1. hexagonal lanthanum oxide (P-3m1), point defect Cu_i^0, periodic cell with 30 atoms: r²SCAN0 (remark: doubtful) net spin moment of the cell 1 μB
2. Bi2FeAlO6 (R3), Zn substituting for Fe, 1 in 4: PBEsol+U (remark: not the ground state) net spin moment of the cell 14.01 μB, largest spin moment on one atom 4.101 μB